1. La4Hf3ZrO14 in #166: GGA-PBEsol (remark: doubtful: it includes the strain energy of another functional's geometry) alloy formation enthalpy from the Fd-3m parent compounds La2Zr2O7 and La2Hf2O7 0.138 meV atom⁻¹